[r²SCAN] InGaZnO4 in a low-density amorphous state at 5.53 g/cm³, O atom (bonded to 2 In and 1 Ga; 2.76 Å from the defect) at an O vacancy holding two H (charge 0; as two H on metals; the missing O was bonded to 3 In and 1 Ga; nearest metals Ga at 1.9 Å, In at 2.3 Å, In at 2.4 Å, In at 2.8 Å and In at 3.6 Å) (remark: such values missed their lab check; a learned potential made the glass; includes a lasting rearrangement of the glass; the sign means little, as η is near 1): nuclear quadrupole coupling constant C_Q of ¹⁷O = 4.36 MHz, electric field gradient asymmetry parameter = 0.92